{"compound": "Zn2InPN4", "space_group": "I-4", "method": "r²SCAN+rVV10", "shear modulus [GPa]": 87, "Young's modulus [GPa]": 225}
{"compound": "tetragonal Ho₄PS₃", "space_group": "I4/mmm", "method": "r²SCAN", "bulk modulus [GPa]": 103}
{"compound": "KInAl2Te4", "space_group": "I422", "method": "HSE", "magnetic moment [μB/atom]": 0.00}
{"compound": "MgZnS2", "space_group": "P-4m2", "method": "HSE", "theoretical least direct gap [eV]": 3.86}
{"compound": "monoclinic Sn₂SrO₃", "space_group": "P2₁/c", "method": "r²SCAN+rVV10", "magnetic moment [μB/atom]": 0.00}
{"compound": "tetragonal Ta₂AlO₆", "space_group": "P4₂/mnm", "system": "gap: HSE06, wavelength: 589, thickness: 500", "method": "an independent-particle absorption spectrum (r²SCAN, shifted to HSE06's gap)", "theoretical height of the onset of absorption above the band gap [eV]": 0.07, "refractive index at 589 nm": 1.89, "birefringence at 589 nm": 0.137}
{"compound": "orthorhombic TiPb₂O₄", "space_group": "Pnma", "method": "HSE", "formation energy [eV/atom]": -1.92}
{"compound": "pyroxene-type GaBiO₃", "method": "HSE", "theoretical band gap [eV]": 3.09}
{"compound": "pyrochlore Hf₂La₂O₇", "space_group": "Fd-3m", "method": "r²SCAN0", "electronic permittivity": 3.89, "lowest optical vibration at Γ [cm⁻¹]": 54, "highest vibration at Γ, with the longitudinal shift [cm⁻¹]": 777}
{"compound": "rhombohedral Tl₆TeO₆", "space_group": "R-3", "method": "r²SCAN+U", "bulk modulus [GPa]": 33}
{"compound": "zinc blende InP", "method": "r²SCAN", "Debye mean of the sound speeds [km/s]": 2.99, "highest sound speed in any direction [km/s]": 5.25, "lowest sound speed in any direction [km/s]": 2.18, "acoustic impedance of a polycrystal [MRayl]": 23.2, "least lattice thermal conductivity at 300 K by Cahill's model [W/(m K)]": 0.61}
{"compound": "monoclinic ZnCd₂Te₃", "space_group": "Cc", "method": "r²SCAN, on the structure from HSEsol", "electronic permittivity in r2SCAN": 7.61}
{"compound": "Y2Mo3Si4", "space_group": "P21/c", "method": "r²SCAN", "shear modulus [GPa]": 105, "Young's modulus [GPa]": 260}
{"compound": "Ba3In2O6", "space_group": "I4/mmm", "method": "TASK", "theoretical excess of the least direct gap over the band gap in TASK [eV]": 0.61}
{"compound": "LaPtGe", "space_group": "I41md", "system": "(105) surface", "method": "r²SCAN", "surface energy [J/m2]": 1.19}
{"compound": "hexagonal PtBa", "space_group": "P6₃/mmc", "method": "GGA-PBEsol", "formation energy [eV/atom]": -0.74}
{"compound": "rhombohedral TaHoC₂", "space_group": "R-3m", "method": "GGA-PBEsol", "bulk modulus [GPa]": 231}
{"compound": "monoclinic KSbP₂Se₆", "space_group": "P2₁", "system": "wavelength: 355, thickness: 2000, diameter: 80, bias: 5, gap: HSE06, bands: semilocal", "method": "a photodiode's simulation (drift-diffusion, with HSE06's gap and AMSET on r²SCAN's bands)", "photodiode bandwidth [GHz]": 0.17, "quantum efficiency at 355 nm [%]": 100, "bandwidth-efficiency product [GHz]": 0.17, "saturation current density [A/cm²]": 13.2}
{"compound": "orthorhombic Zn₂Ag₄Zr₃", "space_group": "Cccm", "system": "(150)-oriented surface", "method": "r²SCAN+rVV10", "work function [eV]": 4.65}
{"compound": "MgHf3N4", "space_group": "Pm-3m", "method": "the Boltzmann equation for a metal (r²SCAN, scaled by Ziman's formula, with PBEsol's spin-orbit correction)", "phonon-limited resistivity at 77 K by Ziman's formula in r2SCAN, with any correction for spin-orbit coupling [μΩ cm]": 2.01}
{"compound": "tetragonal ordered AgIn₀.₅Ga₀.₅S₂", "space_group": "I-4", "method": "Boltzmann equation in r²SCAN", "share of the lattice thermal conductivity that is tunnelling between modes at 300 K by the Boltzmann equation in r2SCAN [%]": 12.39, "ratio of the best direction's lattice thermal conductivity to the worst's at 300 K by the Boltzmann equation in r2SCAN": 1.10, "lattice thermal conductivity in its worst direction at 300 K by the Boltzmann equation in r2SCAN [W/(m K)]": 0.79, "mean width of the phonons, as a share of their frequency, at 300 K by the Boltzmann equation in r2SCAN [%]": 3.53, "mean lattice thermal conductivity at 300 K by the Boltzmann equation in r2SCAN [W/(m K)]": 0.84}
{"compound": "trigonal USc₂O₆", "space_group": "P-31m", "method": "HSE", "theoretical least direct gap [eV]": 3.39}
{"compound": "cubic Ga₃Y", "space_group": "Pm-3m", "method": "r²SCAN", "shear modulus [GPa]": 40, "Young's modulus [GPa]": 102}
{"compound": "trigonal Os₂NiSr₃O₉", "space_group": "P-3m1", "system": "(11-21)-oriented surface", "method": "r²SCAN", "remark": "may be polar", "surface energy [J/m2]": 1.33}